Computed values

crystal, symmetry, case, functional, CBM depth below vacuum [eV]
KNiGa₂(PO₄)₃·2H₂O(001) surface, "C2/c, no. 15", "outermost layer O, subsurface half a layer of H and OH, from the bulk band edges", hybrid DFT (HSE06), 2.80
Zn4(P2S6)3, C2/m, "(111) surface, ending in half a plane of S over S (out of ZnS), Zn (out of ZnS), PS, half a plane of S and S, from the bulk band edges", r2SCAN+rVV10, 4.10
Cd1 Mg1 P4 Sn2(101) surface, "I-4, no. 82", "outermost layer half a layer of P, subsurface Mg, from the bulk band edges", hybrid DFT (HSE06), 3.36
SeS, P1, "(001) surface, ending in half a plane of Se over Se, S and Se, from the bulk band edges", r2SCAN+rVV10, 3.75